1. aqueous H2O2 with HF oxidizing the Ge-Ge bond of the germanium model cluster GeH(GeH3)(OH)-GeH3, 3 extra explicit H2O, preassociated etchant at 1 mol/L, multistep oxidation: ωB97M-V/SMD//B3LYP-D4 (remark: this method missed its lab check; ωB97M-V's barriers for Ge and SiGe are far above those from measured etch rates) gas-phase electronic part of the Gibbs energy barrier at 25 °C 116.9 kJ/mol, continuum solvation part of the Gibbs energy barrier at 25 °C -26.4 kJ/mol, zero-point part of the Gibbs energy barrier at 25 °C -4.9 kJ/mol, thermal enthalpy part of the Gibbs energy barrier at 25 °C 3.6 kJ/mol, entropic (-TΔS) part of the Gibbs energy barrier at 25 °C 45.5 kJ/mol